r2SCAN run on Ta₄AuC₂As [P6̄m2, hexagonal] finished: cell length a = 3.257 Å, c-axis lattice parameter = 12.62 Å